## NbVMo2 (space group P4/mmm)
r²SCAN results
bulk modulus: 229 GPa

## La2RhGe (space group No. 38)
PET-OMat-S (machine-learned potential) results
formation energy: -0.8 eV/atom

## RuAl3 (space group Pmmn), on the lattice of AgAl3
GGA-PBEsol results
density of states within about 0.2 eV of the Fermi level: 0.635 states/eV per atom

## Ga2TeS4 (space group C2/m)
r2SCAN+D3(BJ) results
hole mass (harmonic mean over directions): 0.655 m_e
highest zone-centre vibration of the computed cell: 408.1 cm⁻¹

## scandium monogermanide (ScGe) (space group No. 11)
vdW-DF2 results
density of states within about 0.4 eV of the Fermi level: 0.597 states/eV per atom

## MgLaCu2Al (space group No. 119)
GGA-PBEsol results
computed band gap: 0.0 eV

## La6AlInC2 (space group Fm-3m)
LDA (VWN) results
density of states within about 0.4 eV of the Fermi level: 0.837 states/eV per atom

## In8P7As (space group No. 160)
r2SCAN+D4 results
mean electron effective mass: 0.06 m_e

## fcc palladium, ε = +3.6% along [110], all other strain components zero
r²SCAN results
phonon-limited resistivity at 300 K: 11 μΩ cm
expt.: unstrained Pd (fcc, Fm-3m): resistivity 10.2 μΩ cm (298 K)

## MoNi2Al (space group P4/mmm)
RPA@r2SCAN results
formation energy: -0.3 eV/atom

## In3PSb2 (space group No. 156)
GGA-PBEsol results
elastic constant C33: 90.82 GPa
elastic constant C44: 20.01 GPa
Poisson's ratio (Hill average): 0.300
Vickers hardness (empirical estimate): 3.346 GPa
longitudinal speed of sound in a polycrystal: 3.774 km/s
transverse speed of sound in a polycrystal: 2.016 km/s

## CaIn2TiO6 (space group No. 146), at p = 9 GPa
r²SCAN results
change in volume: -4.907 %